DFT results

Q: What does LDA give for tetragonal KFe2Se2 in I4/mmm (at 1.5 GPa) (remark: doubtful)?
A: The DOS within ~0.2 eV of EF is 0.520 states/eV per atom.

Q: What does PBE give for trigonal Ga2NAs in P3m1?
A: The DOS within ~0.2 eV of EF is 0.141 states/eV per atom.

Task: estimate the r2SCAN result for BiNiO3 in P4mm (at 6 GPa).
Answer: DOS within ~0.2 eV of EF 0.274 states/eV per atom

Task: estimate the rSCAN result for orthorhombic Ta2WGe6 in C222 (-4.5% uniaxial strain along [100]).
Answer: DOS within ~0.2 eV of EF 0.283 states/eV per atom

Task: estimate the AM05 result for WC-type WN (+2.4% uniaxial strain along [1-100]).
Answer: DOS within ~0.2 eV of EF 0.529 states/eV per atom and Fermi velocity averaged over the Fermi surface 6.851 10⁵ m/s

Q: What does PBEsol give for C16 Zr2Ni (-4.5% uniaxial strain along [100])?
A: The DOS within ~0.2 eV of EF is 1.077 states/eV per atom.

Q: What does PBE give for orthorhombic PdPtGe in Amm2 (+5.4% shear strain between [010] and [001])?
A: The DOS within ~0.2 eV of EF is 0.227 states/eV per atom.

Task: estimate the SCAN result for rhombohedral Pb3Ge7 in R3m (on the lattice of Sn3Ge7).
Answer: DOS within ~0.2 eV of EF 0.126 states/eV per atom

Q: What does PBE give for TaNbC2 in P-6m2 (-1.2% biaxial strain in the (10-10) plane)?
A: The DOS within ~0.2 eV of EF is 0.214 states/eV per atom, the E_strained − E_unstrained is 7.711 meV atom⁻¹ and the mean biaxial stress (tension positive) is -8.421 GPa.

Q: What does PBE+D3(BJ) give for InBiNF in P3m1?
A: The DOS within ~0.2 eV of EF is 0.177 states/eV per atom and the Fermi velocity averaged over the Fermi surface is 10.47 10⁵ m/s.

Q: What does PBE give for rhombohedral GaSnC2 in R-3m (at 7.5 GPa)?
A: The DOS within ~0.2 eV of EF is 0.459 states/eV per atom and the Fermi velocity averaged over the Fermi surface is 6.316 10⁵ m/s.

Task: estimate the r2SCAN+D4 result for tetragonal TmCuAs2 in P4/nmm (remark: not the ground state).
Answer: DOS within ~0.2 eV of EF 1.019 states/eV per atom, spin polarization near the Fermi level -64.81 % and largest atomic spin magnetic moment 1.633 Bohr magnetons

Task: estimate the PBEsol result for trigonal Hf2VO6 in P-3m1.
Answer: DOS within ~0.2 eV of EF 0.326 states/eV per atom, spin polarization near the Fermi level 100 % and largest atomic spin magnetic moment 0.878 Bohr magnetons

Q: What does PBEsol give for B1 GaSb?
A: The DOS within ~0.2 eV of EF is 0.558 states/eV per atom and the Fermi velocity averaged over the Fermi surface is 11.77 10⁵ m/s.

Q: What does PBE give for tetragonal Sr2PbSnO6 in P4/mmm (on the lattice of Ba2PbSnO6) (remark: doubtful)?
A: The DOS within ~0.2 eV of EF is 0.063 states/eV per atom.

Task: estimate the PW91 result for tetragonal TiNbO4 in I-4m2 (+1.6% biaxial strain in the (001) plane, other dimensions held).
Answer: DOS within ~0.2 eV of EF 0.589 states/eV per atom, spin polarization near the Fermi level 74.18 % and largest atomic spin magnetic moment 0.421 Bohr magnetons

Task: estimate the PBEsol result for hcp Lu (+3% biaxial strain in the (0001) plane).
Answer: DOS within ~0.2 eV of EF 1.587 states/eV per atom, Fermi velocity averaged over the Fermi surface 3.327 10⁵ m/s, E_strained − E_unstrained 16.59 meV atom⁻¹ and mean biaxial stress (tension positive) 3.238 GPa

Task: estimate the PBEsol result for tetragonal Ta4N5 in I4/m (+2% biaxial strain in the (110) plane, other dimensions held).
Answer: DOS within ~0.2 eV of EF 0.182 states/eV per atom, E_strained − E_unstrained 20.60 meV atom⁻¹ and mean biaxial stress (tension positive) 14.45 GPa

Task: estimate the WC+SOC result for B2 RuAl (+1.2% uniaxial strain along [110]).
Answer: DOS within ~0.2 eV of EF 0.801 states/eV per atom and Fermi velocity averaged over the Fermi surface 5.402 10⁵ m/s

Task: estimate the PBE result for CoZrSi2 in Pmn21.
Answer: DOS within ~0.2 eV of EF 0.455 states/eV per atom

Q: What does WC give for tetragonal TiTaC2 in P4/mmm (-1% uniaxial strain along [100])?
A: The DOS within ~0.2 eV of EF is 0.294 states/eV per atom and the Fermi velocity averaged over the Fermi surface is 6.869 10⁵ m/s.

Task: estimate the PBE result for cubic HfAg5 in F-43m (at 10 GPa).
Answer: DOS within ~0.2 eV of EF 0.607 states/eV per atom

Task: estimate the LDA result for monoclinic ordered Zr0.75Ti0.25Si in Pm (-3% uniaxial strain along [010]).
Answer: DOS within ~0.2 eV of EF 0.315 states/eV per atom

Task: estimate the PBEsol result for Ta3Nb2C5 in R-3m (+0.5% biaxial strain in the (0001) plane).
Answer: DOS within ~0.2 eV of EF 0.342 states/eV per atom, E_strained − E_unstrained 1.068 meV atom⁻¹ and mean biaxial stress (tension positive) 3.145 GPa